| formula | case | theory | remark | result |
|---|---|---|---|---|
| clean Si(001)-2×1 | band of the antisymmetric deformation of SiH3 bonded to Sn (2 modes per cell) at the reacting site after the step SiH4(g) → SiH3* + H* (at the two atoms of one dimer (bare Si and bare Sn)), 2.4 nm² cell | GGA-PBEsol | not checked against measurements; the product may have lower forms | integrated IR absorption intensity per cell, polarised along the surface normal 5.1 km/mol |
| (0001) face of beta-Si3N4 carrying 6.0 NH2 sites and 6.0 NH sites per nm² | band of the scissor of NH2 bonded to Si (2 modes per cell) at the reacting site after the step N-H* + HfCp(NMe2)3 → N-Hf(C5H5)(NMe2)2* + HNMe2, simulation cell of 1.5 nm² | GGA-PBEsol | not checked against measurements; the product may have lower forms; rough, from few k-points | IR intensity per cell summed over both in-plane directions 43 km/mol |
| hydroxylated monoclinic HfO2(-111) slab carrying 2.3 bridging and 2.3 terminal OH groups per square nanometer | band of the antisymmetric deformation of CH3 bonded to Si (6 modes per cell) at the reacting site after the step O-H* + SiMe3Cl → O-SiMe3* + HCl, simulation cell of 1.3 nm² | GGA-PBEsol | not checked against measurements; the product may have lower forms | integrated IR absorption intensity per cell, polarised along the surface normal 7.2 km/mol |
| hydroxylated α-Al2O3(0001) (15.3 bridging OH/nm²) | band of the bend of OH bonded to two Al (the highest in wavenumber of 4 such; one mode per cell) at the reacting site before the step O-H* + SiMe3Cl → O-SiMe3* + HCl, simulation cell of 1.4 nm² | GGA-PBEsol | not checked against measurements | integrated IR absorption intensity per cell, polarised along the surface normal 16 km/mol |
| α-cristobalite SiO2(101) slab bearing 4.9 single silanols (≡Si-OH) per square nanometer of surface | band of the Hf-H stretch of HfH bonded to five C, N and O (one mode per cell) at the reacting site after the step O-Hf(C5H5)(NMe2)2* → O-HfH(C5H5)(NMe2)* + MeN=CH2 (earlier: HfCp(NMe2)3 binds at O-H and loses NMe2 as HNMe2), simulation cell of 1.6 nm² | r2SCAN+rVV10 | not checked against measurements; the product may have lower forms | integrated IR absorption intensity per cell, polarised along the surface normal 110 km/mol |
| Ge(100)-(2×1):H with one H bonded to each Ge of every dimer | band of the antisymmetric C-H stretch of CH3 bonded to C (6 modes per cell) at the reacting site after the step Ge-H* + Hf(NEtMe)4 → Ge-Hf(NEtMe)3* + HNEtMe, simulation cell of 1.3 nm² | GGA-PBEsol | not checked against measurements; the product may have lower forms; rough, from few k-points | IR intensity per cell summed over both in-plane directions 130 km/mol |
| AlN(10-10), with one NH2 on each top Al and one H on each top N | band of the Al-N stretch of NH2 bonded to Al (mixed with the motion of the slab's own bonds; 2 modes per cell) at the reacting site before the step N-H* + HfCl4 → N-HfCl3* + HCl, 0.9 nm² cell | GGA-PBEsol | not checked against measurements; rough, from few k-points | IR intensity per cell summed over both in-plane directions 28 km/mol |